DFT results

Cd<sub>3</sub>PbS<sub>3</sub>Se [P4/mmm] by vdW-DF2 => E<sub>f</sub> -0.70 eV/atom
Ti<sub>2</sub>Sn<sub>3</sub>S<sub>6</sub>Se<sub>4</sub> [P3m1] by rev-vdW-DF2 => E<sub>f</sub> -0.76 eV/atom
AgScSeS [R3m] by RPA@r2SCAN => E<sub>f</sub> -1.34 eV/atom
NaAc<sub>2</sub>FeO<sub>6</sub> [Fm-3m] by BEEF-vdW (remark: not the ground state) => E<sub>f</sub> -2.45 eV/atom
Mg<sub>2</sub>AgO<sub>6</sub>I [R3], R3 ordered phase, 88% dissimilar pairs by HSE06 hybrid DFT (remark: doubtful: it includes the strain energy of another functional's geometry) => E<sub>f</sub> -1.31 eV/atom
In4PAs2Sb [P-4m2] by r2SCAN+D3(BJ) (remark: doubtful: it includes the strain energy of another functional's geometry) => E<sub>f</sub> -0.30 eV/atom
KMnVF<sub>6</sub> [P312] by DFT (PBEsol) => E<sub>f</sub> -2.67 eV/atom
Ta<sub>3</sub>VRh<sub>2</sub> [Fmm2] by r2SCAN+rVV10 => E<sub>f</sub> -0.23 eV/atom